Simulation summary

Compound & System & Functional & Remark & Mean length of the bonds involved in the stretch [Å] \\
\hline
α-cristobalite SiO2(101) with 4.9 single silanols per nm² & band of the O-H stretch of OH bonded to Ru and Si (one mode per cell) at the reacting site before the step O-Ru(EtCp)* + N2H4 → O-Ru(NHNH2)* + EtCpH (earlier: Ru(EtCp)(dmpd) binds at O-H and loses dmpd as Hdmpd; dmpd = 2,4-dimethylpentadienyl), 1.6 nm² cell & GGA-PBEsol & another conformer than in r2SCAN+rVV10 & 0.984 \\